According to r2SCAN+rVV10, 2,2,6,6-tetramethyl-3,5-heptanedione (enol) adsorbed on TiN(111), with a full layer of O in the places of the next N (intact molecule, surface coverage 0.68 nm^-2) (remark: an idealized termination; a bond of the surface opens) has a shortest O(adsorbate)-Ti(surface) bond length of 1.95 Å, a largest adsorption-induced change in C-O bond length of 0.053 Å, a largest adsorption-induced change in O-H bond length of -0.048 Å and a largest-magnitude change in C-C bond length on adsorption (signed) of -0.042 Å.